- monoclinic InGa₂Al₂P₅ (Cm): HSE06@PBE calculated Eg^dir 2.561 eV
- monoclinic Bi₄AsO₄Br (C2/m): PBE+D3(BJ) formation energy -0.8 eV atom⁻¹
- rhombohedral Co₃IrSi₄ (R3): PET-OMat-S (machine-learned potential) G_Hill 95.53 GPa, Young's modulus (Voigt–Reuss–Hill average) 250.3 GPa, single-crystal elastic constant C11 341.8 GPa, single-crystal elastic constant C12 156.8 GPa, single-crystal elastic constant C13 147.4 GPa, single-crystal elastic constant C33 395.5 GPa
- tetragonal IrSe₂ (P4₂/mnm): PBE electronic density of states near the Fermi level (within about 0.2 eV) 1.149 states/eV per atom, directionally averaged bare plasma frequency 4.075 eV, in-plane Drude plasma frequency 4.330 eV, Drude ħω_p (c-axis component) 3.512 eV, directionally averaged resistivity–mean free path product 10.77 10⁻¹⁶ Ω m², ρ0λ within the basal plane 10.06 10⁻¹⁶ Ω m²
- tetragonal CdHgBr₂I₂ (P4̄m2), -0.5% uniaxial strain along [110]: PBE+D3 calculated band gap 1.2 eV
- tetragonal LaC₂, at 8 GPa: PBEsol ρ0λ within the basal plane 13.52 10⁻¹⁶ Ω m², ρ0λ along c 9.363 10⁻¹⁶ Ω m²
- trigonal HgMnSeTe (P3m1): MACE-MPA-0 (machine-learned potential) bulk elastic modulus 38 GPa
- tetragonal Li₂MgI₄ (P4̄2m): PBEsol CBM effective mass 0.28 mₑ
- tetragonal FeMn₂CSn (P4/mmm), at 8 GPa: PBE lattice parameter along the a axis 3.825 Å, lattice parameter c 3.848 Å, calculated density 8.745 g/cc, mean NN distance 2.073 Å, minimum first-shell coordination distance d_min of Fe 1.924 Å, d_max from Fe to its first coordination shell 1.924 Å
- InN: HSEsol calculated band gap 0.7 eV [experiment: band gap 0.7 eV (wurtzite, 298 K, approximate)]
- rhombohedral Ag₂SeP (R3̄m): PBE cell volume per atom 20 Å³ per atom
- trigonal GeWS₂Te₂ (P3m1): rev-vdW-DF2 calculated density 7.086 g/cc, mean NN distance 2.673 Å, lattice parameter along the a axis 3.424 Å, lattice parameter c 13.29 Å, mean bond length between the Ge site and its 12 nearest neighbours 3.156 Å
- orthorhombic Mn₂CrAs₂O₉ (Iba2): PBE+U cell volume per atom 16 Å³ per atom
- rhombohedral Zn₅SSe₄ (R3m): PBEsol calculated density 5.150 g/cc, mean NN distance 2.402 Å, lattice parameter along the a axis 3.948 Å, lattice parameter c 48.37 Å, mean bond length between the Zn site and its 4 nearest neighbours 2.418 Å
- hexagonal TlGaSe₂ (P6̄m2): LDA (remark: doubtful: it includes the strain energy of another functional's geometry) formation energy -0.3 eV atom⁻¹
- rhombohedral InGaScAlSe₆ (R3): SevenNet-l3i5 (machine-learned potential) single-crystal elastic constant C44 14.08 GPa, νH 0.368, aggregate compressional wave velocity VP 4.039 km s⁻¹, S-wave velocity of the polycrystalline material 1.845 km s⁻¹, Debye temperature from elastic constants 215.6 K
- wurtzite MgTe (P63mc): GW (G₀W₀@PBEsol) calculated band gap 3.7 eV [experiment: band gap 3.49 eV (β, wurtzite, direct)]
- monoclinic IrCo₂NiSi₈ (C2/m): GFN1-xTB (tight binding) lowest optical phonon frequency at Γ (imaginary shown as negative) 29.07 cm-1
- trigonal Zn₃STe₂ (P3m1): Stillinger-Weber (force field) G_Hill 31.97 GPa, Young's modulus (Voigt–Reuss–Hill average) 84.98 GPa, single-crystal elastic constant C11 147.7 GPa, single-crystal elastic constant C12 72.44 GPa, single-crystal elastic constant C13 51.74 GPa, single-crystal elastic constant C33 112.0 GPa
- orthorhombic MnAl₂Te₄ (Fmm2): PBE (remark: doubtful) hole effective mass mh* harmonically averaged over directions 0.355 mₑ
- hexagonal CsNiZn₃F₉ (P6̄c2): r2SCAN largest atomic spin magnetic moment 1.770 μB
- rhombohedral Cs₂In₂Br₃F₃ (R3m), +2.4% biaxial strain in the (0001) plane: LDA ε⊥ (normal to the (0001) plane) -1.808 %
- InAuS3 (Cc), +0.75% biaxial strain in the (001) plane: PBEsol lattice parameter along the a axis 5.927 Å, cell parameter along the b axis 12.72 Å, lattice parameter c 6.406 Å, calculated density 5.787 g/cc, mean NN distance 2.398 Å, minimum first-shell coordination distance d_min of S 2.345 Å
- BiSbTe₃, free-standing 2D crystal, +3% biaxial strain in its plane: PBE+D3 CBM depth below vacuum 4.9 eV